Simulation summary

When Hg2MgSeTe2 (Cm) is calculated with r2SCAN, the computed minimum direct energy gap is 0.440 eV.
When TlLaTe2 (R3m, #160) is calculated with MS2, the computed minimum direct energy gap is 1.953 eV.
When MgBi2O6 (C2/m, #12) is calculated with HSE06, the computed minimum direct energy gap is 1.654 eV. As measured, MgBi2O6 (P42/mnm) has an optical gap of 1.8 eV (diffuse reflectance).
When In2GaAlP3Sb (Cm, #8) (biaxially strained by +2% in the (001) plane) is calculated with HSE06, the computed minimum direct energy gap is 0.961 eV, the energy relative to the unstrained structure is 6.260 meV/atom and the average in-plane stress (tensile positive) is 1.966 GPa.